Calculated properties

According to r2SCAN meta-GGA, Na4Li8Sn3Sb (space group I4/mmm) has a smallest principal value of ħω_p of 3.09 eV, a middle principal plasma frequency normalised by the highest of 1, a solar absorptance αs (flat surface) of 52 %, a visible light transmittance of a film 10 nm thick of 84 %, a plasmonic quality factor −ε1/ε2 at 633 nm of 0.00 and a power reflection coefficient at 633 nm of 6 %.
At the r2SCAN meta-GGA level, Li2Ca5Sc4O10 (space group R-3m) shows a smallest principal value of ħω_p of 0.20 eV, a middle principal plasma frequency normalised by the highest of 1, a solar absorptance αs (flat surface) of 67 %, a visible light transmittance of a film 200 nm thick of 7 %, a plasmonic quality factor −ε1/ε2 at 555 nm of 0.00 and a power reflection coefficient at 555 nm of 12 %.
According to r2SCAN meta-GGA, In3O4 (space group Fd-3m) has a smallest principal value of ħω_p of 3.08 eV, a middle principal plasma frequency normalised by the highest of 1, a solar absorptance αs (flat surface) of 67 %, a visible light transmittance of a film 10 nm thick of 90 %, a plasmonic quality factor −ε1/ε2 at 633 nm of 0.26 and a power reflection coefficient at 633 nm of 26 %.
At the r2SCAN meta-GGA level, InSnO2 (space group I4mm) shows a smallest principal value of ħω_p of 2.07 eV, a middle principal plasma frequency normalised by the highest of 0.48, a solar absorptance αs (flat surface) of 73 %, a visible light transmittance of a film 10 nm thick of 90 %, a plasmonic quality factor −ε1/ε2 at 633 nm of 0.00 and a power reflection coefficient at 633 nm of 10 %.
According to r2SCAN meta-GGA, LiMg2SbP (space group Cmcm) (wavelength: 1064, thickness: 10) has a smallest principal value of ħω_p of 0.14 eV, a middle principal plasma frequency normalised by the highest of 0.47, a width of the transparency window above the lowest plasmon of 0.07 eV, a power reflection coefficient at 1064 nm of 42 %, a plasmonic quality factor −ε1/ε2 at 1064 nm of 4.07 and a CIELAB L* of 59.
At the r2SCAN meta-GGA level, 3R-tantalum(IV) sulfide shows a smallest principal value of ħω_p of 0.59 eV, a middle principal plasma frequency normalised by the highest of 1, a solar absorptance αs (flat surface) of 69 %, a visible light transmittance of a film 10 nm thick of 72 %, a plasmonic quality factor −ε1/ε2 at 633 nm of 0.00 and a power reflection coefficient at 633 nm of 22 %.
According to r2SCAN meta-GGA, YB2C2 (space group P4/mbm) has a smallest principal value of ħω_p of 5.19 eV, a middle principal plasma frequency normalised by the highest of 1, a solar absorptance αs (flat surface) of 48 %, a visible light transmittance of a film 10 nm thick of 65 %, a plasmonic quality factor −ε1/ε2 at 633 nm of 0.03 and a power reflection coefficient at 633 nm of 43 %.
According to r2SCAN meta-GGA, K5TaO4 (space group P4/nbm) has a smallest principal value of ħω_p of 0.59 eV, a middle principal plasma frequency normalised by the highest of 1, a solar absorptance αs (flat surface) of 56 %, a visible light transmittance of a film 10 nm thick of 89 %, a plasmonic quality factor −ε1/ε2 at 633 nm of 0.20 and a power reflection coefficient at 633 nm of 29 %.